- LaZr35 (P-6m2): r²SCAN volume per atom 23.8 Å3/atom